1. amorphous SiO2 with 4.1 OH per nm², Si atom (in Cl4Si2; bonded to 3 Cl and Si) of the adsorbed product of the step O-H* + O-Si(SiCl3)Cl2* → (O)2Si(SiCl3)Cl* + HCl (earlier: Si2Cl6 binds at O-H and loses Cl as HCl; SiCl3 = trichlorosilyl), coverage 0.69 per nm²: HSE06 ΔSCF on r2SCAN+rVV10 geometries (remark: its lab check passed, but had no case like this; one small patch, and a learned potential made the glass; the surface is metastable, as it has a lower form; the product may have lower forms) core-level Si 2p3/2 binding energy (from the vacuum level of the adsorbate-free surface, calibrated to one measured line) 108.55 eV, core-level Si 2p3/2 binding-energy shift (relative to the substrate's own line) -0.36 eV
2. single adsorbed Cu atom on Cu(100) with N coadsorbed at 0.25 ML: transition-state theory on PBEsol with r2SCAN+rVV10's prefactor (remark: not checked against measurements; the added element's arrangement is assumed) rate per path of hopping in the easiest direction (25 °C) 0.15 s⁻¹, rate per path of hopping in the easiest direction (100 °C) 77 s⁻¹, rate per path of hopping in the easiest direction (250 °C) 93000 s⁻¹, rate per path of hopping in the easiest direction (400 °C) 4.7e+06 s⁻¹
3. dissociative electron attachment to gas-phase Mo(CO)5(PH3) producing Mo(CO)5⁻ and PH3: PBE0-D3(BJ)//ωB97X-D3(BJ) (remark: not checked against measurements) thermochemical threshold energy at 0 K -0.52 eV
4. acetic acid adsorbed on bare α-Al2O3(0001), coverage 0.73 per nm², reacted: split into C2H3O2 (on Al) and H (on O), 1 O-H bond opened: ωB97M-V//r2SCAN+rVV10 (remark: other products may be lower) reactive adsorption energy from the gas (negative if exothermic) -2.33 eV
5. amorphous In-Ga-Zn-O (In:Ga:Zn = 4:2:3), Ga atom (bonded to 4 O; 2.80 Å from the defect) at interstitial H (charge -1; as H on metal; nearest metals In at 1.9 Å, Ga at 2.0 Å, Ga at 2.1 Å, Ga at 2.8 Å and Zn at 3.4 Å): LAK on r2SCAN geometries (remark: such values missed their lab check; a learned potential made the glass; usually not the lowest form at this charge) quadrupole coupling C_Q of ⁷¹Ga 16.2 MHz
6. (100) 180° DW in polar Pca21-phase HfO2, half-unit-cell shift of the polar layers, tetragonal pattern preserved, -2% biaxial strain transverse to the polar axis: HSE06 on r2SCAN+rVV10 geometries (remark: not checked against measurements) calculated band gap (of a single domain, on the supercell's k-mesh) 6.10 eV, calculated band gap (with the walls, on the supercell's k-mesh) 6.02 eV, valence band edge relative to a single domain's 0.06 eV, conduction band edge relative to a single domain's -0.02 eV
7. reactant complex (RC) of the silylation CoCl2(g) + SiH4(g) → Co(SiH3)Cl(g) + HCl(g), spin quartet: ωB97X-D3(BJ) Co-Cl distance (bond that the reaction breaks) 2.15 Å, Co-Cl Mayer bond order (bond that the reaction breaks) 0.99, H-Si distance (bond that the reaction breaks) 1.51 Å, H-Si Mayer bond order (bond that the reaction breaks) 0.78, Co-Si distance (bond that the reaction forms) 2.56 Å, Co-Si Mayer bond order (bond that the reaction forms) 0.32
8. amorphous In-Ga-Zn oxide (In:Ga:Zn = 1:3:2), Ga atom (bonded to 4 O; 3.51 Å from the defect) at interstitial H (charge +1; as a hydroxyl; nearest metals Ga at 2.3 Å, Zn at 2.4 Å, Ga at 3.3 Å, Zn at 3.3 Å and Zn at 3.4 Å): LAK on r2SCAN geometries (remark: such values missed their lab check; a learned potential made the glass) quadrupole coupling C_Q of ⁷¹Ga 16.5 MHz
9. reaction Ti(CH3CH(CH2)CH3)(N(CH3)2)2Cl* → Ti(CH3C(CH2)CH3)(N(CH3)2)2Cl* + H* on Al-terminated Al3Ti(110): harmonic transition-state theory on optB88-vdW//rev-vdW-DF2 (remark: the same calculation in rev-vdW-DF2 missed its lab check on barriers; further bonds break past the saddle) log10 of the forward rate constant in s⁻¹ (200 °C) 3.2, log10 of the forward rate constant in s⁻¹ (300 °C) 5.1, log10 of the forward rate constant in s⁻¹ (400 °C) 6.4, log10 of the backward rate constant in s⁻¹ (300 °C, per site at unit coverages) 7.2
10. gas-phase reaction HfCpCl3 + SiH(NH2)3 → HfHCl3 + Si(NH2)3(cyclo[CHCHCHCHCH]), second reactant: a molecular model of a hydride on nitride; surface modeled: silicon nitride: CCSD(T)//ωB97X-D3(BJ) (remark: not checked against measurements) reaction enthalpy at 298 K 196.6 kJ/mol
11. uncovered (0001) face of ruthenium, surface Ru atom (bonded to H and 9 Ru, and to C of the adsorbate; level with the adsorbate-free surface's top heavy atom; one of 2 alike) beside intact adsorbed C2H4, surface concentration Γ = 0.99 nm⁻²: r2SCAN+rVV10 bond length Ru-H 1.97 Å, shortest bond length Ru-Ru 2.59 Å, longest bond length Ru-Ru 2.76 Å, bond length Ru-C (to the adsorbate) 2.36 Å
12. gas-phase reaction ReO3Me + NH3 → ReO3(NH2) + CH4: transition-state theory on r2SCAN-D4//PBE0-D3(BJ) (remark: not checked against measurements; the barrier from the reactants' complex may be much higher) log10 of the rate per molecule in s⁻¹ under 100 Pa of the co-reactant (200 °C) -13.3, log10 of the rate per molecule in s⁻¹ under 100 Pa of the co-reactant (300 °C) -10.5, log10 of the rate per molecule in s⁻¹ under 100 Pa of the co-reactant (400 °C) -8.5
13. MoSi2 (molybdenum disilicide) (I4/mmm), free-standing (110) slab, 1.13 nm thick,, 5 atomic planes, ordered array of 5.6 H adatoms per nm² on the upper surface: r2SCAN meta-GGA (remark: this method missed its lab check on elements' work functions) work function (mean of the top and bottom faces) 4.71 eV
14. electron-impact cracking of Al(SiH3)2 gas to Al(SiH3)⁺ + SiH3 + 2e⁻: CCSD(T)//ωB97X-D3(BJ) (remark: not checked against measurements) thermochemical threshold energy at 0 K 9.08 eV
15. bare TiN(100), tricarbonyl(trimethylenemethane)ruthenium adsorbed on a full inhibitor layer of acetic acid (bound by AcOH → C2H3O2* + ½ H2; 5.6 per nm²), less one molecule per cell,, 1.78 nm² cell: r2SCAN+rVV10 (remark: not checked against measurements) molecular adsorption energy (negative if bound) -1.07 eV
16. Hf2Si (dihafnium silicide) (I4/mcm), point defect V_Si: r2SCAN + dilute-defect thermodynamics (remark: not checked against measurements) effective formation energy at low temperature (stoichiometric crystal) 2.70 eV
17. Σ25 (534)[11-2] symmetric tilt grain boundary in CsCl-type RuAl: r2SCAN + Landauer transport (remark: this method missed its lab check on pure metals' clean boundaries) specific resistance of one spin channel alone (spin up) 2.48 fΩ m², specific resistance of one spin channel alone (spin down) 2.30 fΩ m²
18. amorphous In-Ga-Zn-O (In:Ga:Zn = 3:2:1), In atom (neighbours O at 2.00, 2.09, 2.15, 2.17 and 2.20 Å; nearest metal Ga at 2.82 Å), defect-free, melt-quenched sample 1: r2SCAN ΔSCF (remark: not checked against measurements; a learned potential made the glass) core-level In 3d binding-energy shift (relative to its element's mean in the defect-free film) 0.10 eV
19. Ge (germanium), point defect Ge_i, lowest-energy configuration for each charge state: HSE06 hybrid DFT isotropic principal value of the elastic dipole (positive if it expands the crystal) (charge +2, Fermi level at the valence band top) 11.1 eV
20. GaAs (gallium arsenide), Cu_Ga–O_As complex, lowest-energy configuration for each charge state: DD-r2SCAN relaxation volume (charge -1, Fermi level at the valence band top) -20.6 Å³, relaxation volume (charge -1, Fermi level at the conduction band bottom) -38.7 Å³, slope of the formation energy with tensile biaxial strain in the (001) plane (charge -1, Fermi level at the valence band top) 110 meV/%, slope of the formation energy with tensile strain under uniaxial stress along [110] (charge -1, Fermi level at the valence band top, minimum over orientations) 30 meV/%, slope of the formation energy with tensile strain under uniaxial stress along [110] (charge -1, Fermi level at the valence band top, maximum over orientations) 78 meV/%
21. clean C54-TiSi2(001), reaction Ru(tmm)(CO)3 → Ru(CO)3* + tmm* (Ru(tmm)(CO)3 = tricarbonyl(trimethylenemethane)ruthenium) at a full inhibitor layer of butanethiol (bound by BuSH → C4H9S* + H*; 5.1 per nm²), less one molecule per cell,, in-plane cell area 1.57 nm²: rev-vdW-DF2//r2SCAN+rVV10 (remark: not checked against measurements; from a constrained structure, not a true saddle; the slab has a lower form) transition-state energy (relative to the separated reactants) 3.30 eV, activation barrier (from the adsorbed state) 3.66 eV, shift of the transition-state energy by the inhibitor (inhibited less uninhibited surface, each at its best site) 5.76 eV
22. cyclo-C(CC)CCCHCHCH_ads at the Mo(321) surface: r2SCAN+rVV10//rev-vdW-DF2 (remark: the same calculation in rev-vdW-DF2 missed its lab check) formation energy (against CH4(g) and H2(g)) 7.75 eV
23. amorphous Ga-Zn-O with Ga:Zn = 2:1, Zn atom (bonded to 4 O at 1.81 to 2.16 Å), defect-free, melt-quenched sample 2: r2SCAN with semicore states (remark: such values missed their lab check; a learned potential made the glass) quadrupole coupling C_Q of ⁶⁷Zn -43.1 MHz
24. Al(CH3)3* fragmentation step giving Al(CH3)2* + CH3* on an IrAl(110) slab with an Al/Ir mixed termination: optB88-vdW//rev-vdW-DF2 (remark: the same calculation in rev-vdW-DF2 missed its lab check; a bond is so stretched that an adsorbate may be little more than its pieces; the path may not begin at the reactant's pose; no saddle was found on the path) energy of the proposed path's top above the adsorbed reactant 0.00 eV
25. In2O3 in the amorphous phase, In atom (bonded to 4 O; to 5 O without the defect; 2.53 Å from the defect) at an O vacancy (charge +2; the missing O was bonded to 4 In; nearest metals In at 2.5 Å, In at 2.6 Å, In at 2.6 Å, In at 2.8 Å and In at 3.3 Å): r2SCAN meta-GGA (remark: not checked against measurements; a learned potential made the glass; without the cell's charged background, about 0.2 eV higher per unit of positive charge; with the core hole its sign may differ) initial-state In 1s binding-energy shift (relative to its element's mean in the defect-free film) 0.24 eV, initial-state In 1s binding-energy shift (relative to the same atom without the defect) 0.50 eV
26. gas-phase dissociation TaF5(PMe3)⁺ (in loosely held pieces) → TaF5⁺ + PMe3: ωB97M-V//ωB97X-D3(BJ) (remark: not checked against measurements) dissociation energy at 0 K 5.87 eV
27. amorphous In-Ga-Zn-O (In:Ga:Zn = 1:1:2), O atom (bonded to 1 Ga and 2 Zn at 1.83 to 1.98 Å), defect-free, melt-quenched sample 2: LAK on r2SCAN geometries (remark: such values missed their lab check; a learned potential made the glass) quadrupole coupling C_Q of ¹⁷O 3.83 MHz
28. bare Co(0001), ordered monolayer of the carboxylic acid C3H6O2 (R-COOH → RCOO* + ½ H2, R = ethyl), 4.76 molecules per nm², 1 per cell: r2SCAN+rVV10 on rev-vdW-DF2 geometries (remark: not checked against measurements; uncertain by about 0.2 μB) change in the ferromagnetic slab's spin moment on coating 0.2 μB per molecule
29. Si2N2O (disilicon dinitride oxide) (Cmc21), point defect Ti_Si, charge -2, spin 1, about C1 symmetry, nucleus: Si with 1 O at 1.64 Å and 3 N at 1.65 to 1.75 Å, 3.07 Å from the atom with the most spin: r2SCAN on HSE06 geometries (remark: this charge is never the stable one; the ground state is unsure; the isotropic part lacks core polarization) isotropic ²⁹Si hyperfine coupling a -28.6 MHz, axial ²⁹Si hyperfine coupling b (A∥ = a + 2b) -0.82 MHz
30. gas-phase abstraction pathway from RuCl4 + H to RuCl3 + HCl: ωB97X-D3(BJ) (remark: a ground state's spin is unsure) activation entropy at 298 K and 1 bar (from separated reactants, quartet path) -84.8 J/(mol K), zero-point contribution to the activation enthalpy (from separated reactants, quartet path) 14.7 kJ/mol
31. interstitial O at the coincidence interface of Al-terminated θ-CuAl2(001) with TiN(001), solute coverage 1 atom per 0.72 nm², 1:4 coincidence cell, 0° rotation, TiN strained 0.3% and 0.3%: GGA-PBEsol (remark: the same calculation in r2SCAN missed its lab check; an idealized interface, with no sites tried inside the TiN) Rice-Wang change in the work of separation per solute atom (negative if embrittling) (solute on the CuAl2 fracture surface) -0.29 eV
32. wurtzite Al0.75Sc0.25N doped with 16.7% La on the cation sites, (0001) film, ε_xx = ε_yy = +1%, single SQS cell (Al28Sc12La8N48): GGA-PBEsol (remark: the same calculation in r2SCAN+rVV10 missed its lab check) optical permittivity perpendicular to c 6.25, optical permittivity along c 6.41